Calculated properties

| Compound | Space group | Case | measured | Method | Result |
|---|---|---|---|---|---|
| HgBF$_4$ | P$\bar{6}$m2, hexagonal | - | - | r²SCAN | volume 16.7 Å³ per atom |
| BaLaAgS3 | Cmcm | - | - | HSE | calculated minimum direct band gap 2.95 eV |
| LaRe$_2$Si$_2$ | Imma, orthorhombic | - | density 10.42 g/cm³ (single crystal, X-ray density, X-ray diffraction) | r²SCAN | D$_{calc}$ 10.17 g/cm^3; energy above the convex hull of competing phases -35 meV atom⁻¹; E$_{coh}$ 6.19 eV per atom; D(E$_F$) 0.31 per eV per atom |
| Fe2CoRuSb8 | P2/m | - | - | r²SCAN | D$_{calc}$ 8.34 g/cm^3; energy above the convex hull of competing phases 75 meV atom⁻¹; E$_{coh}$ 3.44 eV per atom; D(E$_F$) 0.27 per eV per atom |
| CuPd$_2$VS$_4$ | P$\bar{4}$2m, tetragonal | - | - | r²SCAN | magnetization M 0.00 Bohr magnetons per atom |
| Y2H3 | F-43m | - | - | r²SCAN | maximum local magnetic moment 0.17 μ_B; spontaneous magnetization 0.11 T; absolute spin polarisation at the Fermi level 16 %; min(E$_{non}$-FM) − E$_{FM}$ 33.5 meV per magnetic atom |
| Rb$_2$PdTe | Cmcm, orthorhombic | - | - | HSE | calculated minimum direct band gap 1.83 eV; D$_{calc}$ 4.72 g/cm^3 |
| IrZnGa$_2$ | P4$_2$/mnm, tetragonal | spin polarisation off | - | GGA-PBE | D$_{calc}$ 9.11 g/cm^3; E$_{coh}$ 3.81 eV per atom; D(E$_F$) 0.08 per eV per atom |
| LiGe | P42/mmc | - | - | r²SCAN | ΔH$_f$ -0.24 eV per atom |
| AgCrTeO$_6$ | P312, trigonal | - | - | GGA-PBE | magnetization M 0.11 Bohr magnetons per atom |
| Ti$_4$MoAs$_4$ | I4/m, tetragonal | - | - | r²SCAN | volume 18.6 Å³ per atom |
| Cs$_3$Tl$_3$Bi$_2$ | Cmcm, orthorhombic | - | - | GGA-PBE | calculated bandgap 0.68 eV |
| AgCoF3 | Pm-3m | - | - | r2SCAN+U | ΔH$_f$ -1.85 eV per atom |
| Lu$_2$RhAu$_3$In$_2$ | P$\bar{4}$m2, tetragonal | - | - | r²SCAN | magnetization M 0.00 Bohr magnetons per atom |
| Ce3Mo2N6 | I4/mmm | - | - | r²SCAN | D$_{calc}$ 7.62 g/cm^3; energy above the convex hull of competing phases 42 meV atom⁻¹; E$_{coh}$ 5.99 eV per atom; D(E$_F$) 0.61 per eV per atom |
| Ti$_2$RuAu$_2$ | I4/mmm, tetragonal | spin polarisation off | - | r²SCAN | D$_{calc}$ 12.37 g/cm^3; E$_{coh}$ 5.02 eV per atom; D(E$_F$) 0.775 per eV per atom |